With HSE06 ΔSCF on r²SCAN+rVV10 geometries, we obtain for a Cl atom (bonded to In; accepting an H bond from O; one of 2 alike) of intact adsorbed InCl3 on a-HfO2 functionalized with OH at 6.7 groups/nm² (surface concentration Γ = 0.84 nm⁻²) (remark: not checked against measurements; one small patch, and a learned potential made the glass) a Cl 2p3/2 binding energy shift relative to Cl bonded to In in gas-phase InCl3 of -2.72 eV.
With PBEsol ΔSCF on r²SCAN+rVV10 geometries, we obtain for a Cl atom (bonded to 3 Co of the surface) of the adsorbed product of the step SiCl4 → SiCl3* + Cl* on clean Co(0001) surface (surface concentration Γ = 1.19 nm⁻²) (remark: not checked against measurements; the product may have lower forms) a Cl 2p3/2 binding energy shift relative to Cl bonded to Si in gas-phase SiCl4 (work function of the adsorbate-free surface added) of -2.91 eV.